First-principles data

Within HSE06+D3(BJ), V_O near the interface of amorphous Al<sub>2</sub>O<sub>3</sub> deposited on monolayer MoS<sub>2</sub> (6.2 Å into the amorphous Al2O3 from interface 1, at a site bonded to 3 Al) (remark: one site in one model; one charge is only metastable; this method missed its lab check; includes rebonding) is found to have a Franck–Condon level for the 0 → +1 charge change, measured up from the VBM of monolayer MoS<sub>2</sub> of 0.67 eV, a Franck-Condon relaxation energy in charge state +1 after the vertical transition from 0 of 1.83 eV and a mass-weighted structural difference between the equilibrium geometries in charge states +1 and 0 of 5.7 amu^½ Å.